Calculations on a neutral Ge-on-Nb antisite in NbGe3 in Pm-3n (32-atom cell, Nb-rich) with r2SCAN yield a formation energy of 0.68 eV. Calculations on a neutral Nb vacancy in ilmenite-type LiNbO3 in R-3 (40-atom cell, from the pure elements) with PET-OMat-S (machine-learned potential) yield a formation energy of 15.17 eV. Calculations on neutral antisite cadmium on the rhodium sublattice in RhCd$_2$ in P4/mmm (-0.8% biaxial (001) strain, 24-atom supercell, Cd-rich conditions) with PBEsol yield a formation energy of 0.36 eV. Calculations on a neutral Al vacancy (next to 7 Al and 5 Ni) in Ni3Al5 in C2/m (32-atom cell, Al-rich) with r2SCAN (remark: doubtful: it includes the strain energy of another functional's geometry) yield a formation energy of 1.44 eV. With SevenNet-l3i5 (machine-learned potential), we obtain for a neutral phosphorus monovacancy (next to 2 Al and 2 Ga) in Ga$_4$AlP$_3$As$_2$ in Cm (30-atom supercell, elemental reference states) a formation energy of 3.31 eV. With PBEsol, we obtain for a neutral Sn vacancy in SnSi2Ge3 in P3m1 (24-atom cell, from the pure elements) a formation energy of 1.81 eV. With r2SCAN, we obtain for a neutral thorium monovacancy (site 1 of 2) in HfTh$_3$Pd$_{12}$ in P-3m1 (32-atom supercell, elemental reference states) a formation energy of 4.62 eV. Calculations on a neutral N vacancy in TiMoN in P3m1 (27-atom cell, from the pure elements) with SevenNet-0 (machine-learned potential) yield a formation energy of 2.66 eV. Calculations on a neutral nitrogen monovacancy in wurtzite GaN (36-atom supercell, N-rich conditions) with SevenNet-l3i5 (machine-learned potential) yield a formation energy of 4.69 eV. Calculations on a neutral tellurium monovacancy in Pb$_3$Se$_2$Te in Immm (30-atom supercell, elemental reference states) with r2SCAN (remark: doubtful) yield a formation energy of 2.05 eV. With SevenNet-0 (machine-learned potential), we obtain for neutral antisite titanium on the ruthenium sublattice in Heusler TiRu$_2$Al in Fm-3m (32-atom supercell, elemental reference states) a formation energy of 0.67 eV. With PET-OMat-S (machine-learned potential), we obtain for a neutral Se interstitial in Zn3SeTe2 in P3m1 (24-atom cell, from the pure elements) a formation energy of 1.58 eV. Calculations on neutral interstitial arsenic in EuIn$_2$As$_2$ in P6$_3$/mmc (30-atom supercell, elemental reference states) with PBEsol yield a formation energy of 1.58 eV. With PBEsol, we obtain for a neutral F vacancy in Rb3KH2F2 in I4/mmm (32-atom cell, from the pure elements) a formation energy of 6.00 eV. Calculations on a V_Ga[0] center in InGaAl2O6 in R3, no. 146 (40-atom host supercell, chemical potentials taken from the elemental phases) with revPBE+D3(BJ) (remark: doubtful: it includes the strain energy of another functional's geometry) yield a formation energy of 8.87 eV. Calculations on neutral antisite magnesium on the zinc sublattice in MgCd$_2$ZnO$_4$ in Pm (32-atom supercell, elemental reference states) with vdW-DF-C09 (remark: doubtful: it includes the strain energy of another functional's geometry) yield a formation energy of -2.44 eV. With MACE-MPA-0+D3(BJ) (machine-learned potential), we obtain for a neutral O vacancy (site 3 of 6) in K3TaNb2O9 in P4mm (30-atom cell, from the pure elements) a formation energy of 4.97 eV. With PBEsol, we obtain for a neutral vanadium monovacancy in α-Sr$_2$VO$_4$ in I4/mmm (35-atom supercell, elemental reference states) a formation energy of 5.06 eV. With PET-OMat-S (machine-learned potential), we obtain for a neutral antimony monovacancy in NiSbSe in P2$_1$3 (24-atom supercell, elemental reference states) a formation energy of 1.35 eV. With PET-OMat-S (machine-learned potential), we obtain for a neutral platinum monovacancy in PtHg$_4$ in Im-3m (25-atom supercell, Hg-rich conditions) a formation energy of 0.73 eV. With PET-OMat-S (machine-learned potential), we obtain for a neutral magnesium monovacancy in orthorhombic MgGeN$_2$ in Pna2$_1$ (32-atom supercell, elemental reference states) a formation energy of 6.26 eV. With LDA, we obtain for neutral antisite arsenic on the rhodium sublattice in RhNiAs in P4/nmm (24-atom supercell, elemental reference states) (remark: doubtful: it includes the strain energy of another functional's geometry) a formation energy of 2.69 eV. With r2SCAN, we obtain for neutral antisite tungsten on the germanium sublattice in WGe$_2$SiO$_8$ in Immm (24-atom supercell, elemental reference states) (remark: doubtful: it includes the strain energy of another functional's geometry) a formation energy of -0.01 eV. Calculations on neutral antisite platinum on the silicon sublattice (next to 7 Pd and 2 Pt) in PtPd$_5$Si$_3$ in Amm2 (36-atom supercell, elemental reference states) with r2SCAN yield a formation energy of 3.64 eV. Calculations on a neutral phosphorus monovacancy (site 3 of 3) in GaAl$_3$P$_3$As in Pmm2 (32-atom supercell, elemental reference states) with MACE-MPA-0 (machine-learned potential) yield a formation energy of 3.17 eV. Calculations on a neutral oxygen monovacancy (5-fold site) in orthorhombic perovskite KNbO$_3$ (30-atom supercell, elemental reference states) with BLYP (remark: doubtful: it includes the strain energy of another functional's geometry) yield a formation energy of 4.80 eV. With PBE, we obtain for neutral antisite niobium on the titanium sublattice in TiTaNbC$_3$ in P3m1 (24-atom supercell, elemental reference states) a formation energy of 0.58 eV. With PBE, we obtain for a neutral Mo vacancy (6-fold site) in Mo3B2 in P4/mbm (30-atom cell, B-rich) a formation energy of 1.99 eV. With PBEsol, we obtain for a neutral nitrogen monovacancy (site 3 of 4) in WMoN$_2$ in P3m1 (32-atom supercell, elemental reference states) (remark: doubtful: it includes the strain energy of another functional's geometry) a formation energy of 2.19 eV. Calculations on a neutral hafnium monovacancy in Hf$_2$Zr$_2$MoC$_5$ in R-3m (30-atom supercell, elemental reference states) with PBEsol yield a formation energy of 7.98 eV. With PBE, we obtain for a neutral Ta vacancy (4-fold site) in Ta5Ge3 in Fmmm (32-atom cell, Ta-rich) a formation energy of 1.38 eV. Calculations on a neutral palladium monovacancy in PdAu in R-3m (32-atom supercell, Au-rich conditions) with PBEsol yield a formation energy of 1.26 eV.